DFT results

L12 Ni<sub>3</sub>Sn (space group Pm-3m, cubic), Ti substitutional on Sn (Ti<sub>Sn</sub>), dopant: Ti, 12.5% by r2SCAN+rVV10 → near-Fermi-level density of states (DOS, window half-width ≈ 0.4 eV) 0.721 states/eV per atom
Mg7Zn2Al2 (space group C2/m) by DFT-r2SCAN → a-axis length 7.357 Å, unit-cell edge length b 8.224 Å, lattice parameter c 7.424 Å, D<sub>calc</sub> 2.742 g/cm^3, average nearest-neighbor distance ⟨d<sub>NN</sub>⟩ 2.778 Å, cell angle beta (conventional cell) 106.9 deg
MgCd<sub>4</sub>S<sub>3</sub>Se<sub>2</sub> (space group P1, triclinic) by DFT-r2SCAN → a-axis length 4.204 Å, unit-cell edge length b 5.932 Å, lattice parameter c 11.10 Å
Hf7ZrN8 (space group P-1), neutral N vacancy (site 1 of 4), 32-atom cell, from the pure elements by DFT-HSE06 (remark: doubtful: it includes the strain energy of another functional's geometry) → defect formation enthalpy ΔH<sub>f</sub> 3.06 eV
YAu2 (space group I4/mmm), (001) surface, 8.9 Å film by DFT (LDA) (remark: doubtful: it includes the strain energy of another functional's geometry) → E<sub>surf</sub> 1.63 J m⁻²
A15 Mo3Al (space group Pm-3n), Ru substituting for Mo, 1 in 24 by HISS → near-Fermi-level density of states (DOS, window half-width ≈ 0.4 eV) 0.382 states/eV per atom
Sn7Ge4Si (space group P3m1), neutral Ge vacancy (site 3 of 4), 36-atom cell by HSEsol → near-Fermi-level density of states (DOS, window half-width ≈ 0.4 eV) 0.188 states/eV per atom
Cs<sub>3</sub>RbCu<sub>2</sub>P<sub>2</sub> (space group Pm, monoclinic), Si substitutional on P (Si<sub>P</sub>) (10-fold site), 1 in every 8 substituted by DFT-HSE06 → substitutional energy 2.12 eV